Calculated properties

LDA run on ecandrewsite (ZnTiO3), point defect Ru_Zn, sublattice concentration 1/8 finished: calculated gap between filled and empty levels = 0.801 eV
r²SCAN run on Te in P3121, #152, point defect Be_Te, 3.7% Be substitution (remark: doubtful: the k-mesh, or the interpolation on it, may be too coarse) finished: calculated gap between filled and empty levels = 0.000 eV
HSE run on beta-MgMoO4, point defect Cu_Mg (site 1 of 2), sublattice concentration 1/4 finished: calculated gap between filled and empty levels = 3.521 eV, net spin moment of the cell = 1 μB, largest spin moment on one atom = 0.804 μB
GGA-PBEsol run on InGa3Al4As8 in Pm, neutral As-on-Ga antisite (site 2 of 3), 32-atom cell finished: calculated gap between filled and empty levels = 0.000 eV
HISS run on 2H-CuAlO2 in P63/mmc, #194, point defect Ti_Al, sublattice concentration 1/18 finished: calculated gap between filled and empty levels = 3.790 eV, net spin moment of the cell = 1 μB, largest spin moment on one atom = 0.771 μB
HSE run on BaCu3O4 in Cmmm, #65, point defect Li_Cu (site 1 of 2), 16.7% Li substitution (remark: doubtful: the k-points may have missed a band edge, or a crossing of bands) finished: calculated gap between filled and empty levels = 0.265 eV
PBE0 run on Eu3B2O6 in R-3c, neutral B vacancy, 44-atom cell (remark: doubtful: the k-mesh, or the interpolation on it, may be too coarse) finished: calculated gap between filled and empty levels = 0.945 eV
rMS-RPBEl run on Hg5SSeTe3 in Cm, #8, point defect Cl_Te (site 3 of 3), sublattice concentration 1/9 (remark: doubtful: the moment doesn't fit the electron count, so bands are partly filled on this k-mesh) finished: calculated gap between filled and empty levels = 0.000 eV